{"formula": "MgO", "sg": "Fm-3m", "case": "-3% uniaxial strain along [111]", "xc": "rSCAN", "me* [m_e]": 0.35}
{"formula": "Co2CuAl2", "sg": "I4/mmm", "xc": "DFT (PBE)", "formation energy per atom [eV per atom]": -0.26}